Calculations on a Si vacancy near the SiO2/4H-SiC(1-100) interface (4-fold C-coordinated site in 4H-SiC, 2.8 Å away from interface 1) with DFT-HSE06 (remark: one site in one model; shallow levels aren't counted; the defect moves or rebonds away from this site) yield a stable charge with the Fermi level at the VBM of 4H-SiC of 2 e and a stable charge with the Fermi level at the CBM of 4H-SiC of -3 e.